r2SCAN predicts that Ag3ZnAl2 (space group Imma) has an interband ε2 (3 eV) of 9.7 and an interband ε2 (5 eV) of 2.9.
r2SCAN gives rhombohedral Sc4PtCu2Ag (space group R-3m) a nearest neighbours (Sc–Pt) of 2.78 Å, a nearest neighbours (Sc–Cu) of 2.80 Å and a nearest neighbours (Sc–Ag) of 2.88 Å.
r2SCAN+U gives rhombohedral CrMoO3 (space group R-3) an electrons per atom (filled shells, Cr 3d) of 4.1, a band centre from the valence band top (filled shells, Cr 3d) of -2.51 eV, an electrons per atom (filled shells, Mo 4d) of 4.1, a band centre from the valence band top (filled shells, Mo 4d) of -2.80 eV, an electrons per atom (filled shells, O 2p) of 5.0 and a band centre from the valence band top (filled shells, O 2p) of -4.06 eV.
r2SCAN gives tetragonal Ta4Nb3Rh (space group P4/mmm) a colour CIELAB (L*) of 82, a colour CIELAB (a*) of 2, a colour CIELAB (b*) of 10 and a colour CIELAB (C*) of 10.
r2SCAN shifted to the HSE06 gap gives monoclinic NaAsS2 (space group P21/c) a refractive index at long wavelengths of 2.40, an electronic permittivity of 5.77, a refractive index at 589 nm of 2.71, a birefringence at long wavelengths of 0.248, a birefringence at 589 nm of 0.351 and an onset of direct absorption at 1 per μm of 2.23 eV.
HSE06 gives tetragonal CeCm4O10 (space group I4/mmm) a theoretical band gap of 0.00 eV.
r2SCAN+rVV10 gives Y6SiAs2Te3 (space group C2/m) a colour CIELAB (L*) of 62, a colour CIELAB (a*) of 1, a colour CIELAB (b*) of -1 and a colour CIELAB (C*) of 2.
HSE06 gives triclinic Na2Cu2Si4O11·2H2O (space group P-1) a theoretical least direct gap of 4.50 eV.
r2SCAN gives Sr2LaZn2 (space group P4/mbm) an absorption of a small sphere in water (400 to 700 nm) of 31 μm²/μm³ and an absorption of a small sphere in water (700 to 1350 nm) of 6.8 μm²/μm³.
r2SCAN predicts that orthorhombic HfPdAg (space group Cmcm) has an elastic constant (C44) of 60.5 GPa, an elastic constant (C55) of 23.3 GPa and an elastic constant (C66) of 67.5 GPa.
r2SCAN gives rhombohedral Ba2SrMg9 (space group R-3m) a shear modulus of 13.0 GPa, a Young's modulus of 33.5 GPa, a Poisson ratio of 0.29, a density of 2.59 g/cm³, a hydrostatic bulk modulus of 26.0 GPa and a universal anisotropy index of 0.07.
r2SCAN+rVV10 shifted to the HSE06 gap gives tetragonal Rb4Ru2OCl10 (space group I4/mmm) a refractive index at 589 nm (across c) of 1.91 and a refractive index at 589 nm (along c) of 5.18.
r2SCAN predicts that antiperovskite Fe3SnC (space group Pm-3m) (remark: With all its spins parallel, the crystal lies 63 meV per spin above this order in r2SCAN, which is far more than in the model. So its spins don't follow the model, and none of these values can be relied on) has a mean spins with what they induce (Fe) of 2.2 μB.
r2SCAN predicts that tetragonal LaPd2As2 (space group P4/nmm) has a mean Bader basin volume (La) of 21.7 Å³, a mean Bader basin volume (Pd) of 18.8 Å³ and a mean Bader basin volume (As) of 19.6 Å³.
r2SCAN+rVV10 gives monoclinic Y4RhCl5 (space group C2/m) a volume of 26.9 Å³ per atom.
r2SCAN+SOC predicts that monoclinic NiP2O7 (space group P21) has a valence spin splitting of 0.00 meV and a conduction spin splitting of 8 meV.
r2SCAN predicts that hexagonal Zr6PtAl2 (space group P-62m) has a mean interband ε2 from 800 to 2500 nm of 27.
r2SCAN gives orthorhombic Sc6MgCu5 (space group Cmmm) a nearest neighbours (Sc–Cu) of 2.77 Å and a nearest neighbours (Sc–Mg) of 2.91 Å.
r2SCAN predicts that monoclinic RbCoIrS3 (space group P21/m) has a net moment of 0.00 μB per atom.
r2SCAN predicts that tetragonal HfPdCu (space group P4/nmm) has a states at the Fermi level of 0.32 per eV per atom.
r2SCAN predicts that monoclinic Al7BN8 (space group Cm) has a mean Bader basin volume (Al) of 3.7 Å³, a mean Bader basin volume (B) of 2.2 Å³ and a mean Bader basin volume (N) of 16.1 Å³.
r2SCAN+U predicts that triclinic K4CuSi2O7 (space group P-1) has a net moment of 0.00 μB per atom.
r2SCAN predicts that Sc2CoPdC (space group P4/mmm) has a plasma frequency of 3.68 eV, a rms Fermi velocity of 3.82 ×10⁵ m/s, a resistivity times mean free path of 15.6 ×10⁻¹⁶ Ω m², a lowest plasma frequency of 3.39 eV, a highest plasma frequency of 4.19 eV and a resistivity times mean free path along best axis of 13.8 ×10⁻¹⁶ Ω m².
r2SCAN+U predicts that triclinic CrVO3 (space group P1) has an electron mass (at 2° from a) of 4.8 m_e and an electron mass (at 17° from the normal to the ac plane) of 18 m_e.